DFT results

1. cubic Ge2 Pt1 in Fm-3m: SevenNet-l3i5 (machine-learned potential) highest Γ-point phonon frequency of the simulation cell 181.9 cm^-1
2. orthorhombic Mg2 O1 S1 in Cmmm: PBEsol highest Γ-point phonon frequency of the simulation cell 534.5 cm^-1, enthalpy of mixing ΔH_mix from the P42/mnm end members MgS and MgO 63.72 meV atom⁻¹
3. tetragonal Al1 Hg1 Sc2 in P4/mmm: PET-OMAD-S (machine-learned potential) highest Γ-point phonon frequency of the simulation cell 289.2 cm^-1
4. rock-salt BaS: PBEsol highest Γ-point phonon frequency of the simulation cell 173.2 cm^-1
5. orthorhombic Co1 Cs2 Ni2 S4 in Fmmm: HSE06 highest Γ-point phonon frequency of the simulation cell 404.2 cm^-1, maximum local spin moment 1.089 μB
6. monoclinic Bi2 Te5 in C2/m: LDA highest Γ-point phonon frequency of the simulation cell 148.6 cm^-1
7. tetragonal Cr1 Cu2 N1 Sc1 in P4/mmm: HSE06 (remark: doubtful) highest Γ-point phonon frequency of the simulation cell 607.7 cm^-1
8. monoclinic Bi3 Br2 I1 Sr6 in C2/m: HSE06 highest Γ-point phonon frequency of the simulation cell 133.8 cm^-1, enthalpy of mixing ΔH_mix from the R-3m end members Sr2BiI and Sr2BiBr 3.697 meV atom⁻¹
9. orthorhombic Ag2 Ta3 in Fmmm: EAM (force field) (remark: doubtful: it relaxed to a cell whose proportions differ from the given one's by over 8%) highest Γ-point phonon frequency of the simulation cell 166.7 cm^-1
10. triclinic Ge3 S1 Se2 in P-1: r2SCAN+rVV10 highest Γ-point phonon frequency of the simulation cell 301.2 cm^-1, enthalpy of mixing ΔH_mix from the R-3m end members GeSe and GeS 1.100 meV atom⁻¹
11. tetragonal Ga1 In1 S4 Zn1 in I-4: HSE06 highest Γ-point phonon frequency of the simulation cell 350.1 cm^-1
12. monoclinic Hg4 Mg2 Se5 Te1 in Cm: HSE06 highest Γ-point phonon frequency of the simulation cell 283.3 cm^-1, enthalpy of mixing ΔH_mix from the Imm2 end members MgHg2Te3 and MgHg2Se3 14.04 meV atom⁻¹
13. orthorhombic Br1 Cl3 Ge1 Na2 in Amm2: PET-OMat-S (machine-learned potential) highest Γ-point phonon frequency of the simulation cell 205.3 cm^-1
14. cubic O2 Ti1 in Fd-3m: r2SCAN highest Γ-point phonon frequency of the simulation cell 1010 cm^-1
15. orthorhombic K2 Se2 Zn1 in Immm: HSE06 highest Γ-point phonon frequency of the simulation cell 195.7 cm^-1
16. tetragonal Pb1 Se4 Sr4 Te1 in I4/m: PBEsol highest Γ-point phonon frequency of the simulation cell 150.8 cm^-1, enthalpy of mixing ΔH_mix from the I4/m end members Sr4PbSe5 and Sr4PbTe5 7.907 meV atom⁻¹